Simulation summary

[rev-vdW-DF2//r2SCAN+rVV10] initially clean rutile SnO₂(110) with 0.8 O atoms per nm² each replaced by 2 Br atoms, 1.29 nm² cell (remark: sensitive to the slab's thickness): ΔE_vac vs. the unmodified surface (referenced to the potential deep in the slab) = 0.04 eV
[optB88-vdW on rev-vdW-DF2 geometries] pristine Pt(111), ordered monolayer of the phosphonic acid C12H27O3P (R-PO(OH)2 → RPO3* + H2, R = dodecyl) (remark: this kind of calculation missed its lab check): most stable coverage by energy per molecule (among 3.75, 4.28 and 5) = 4.28 molecules/nm²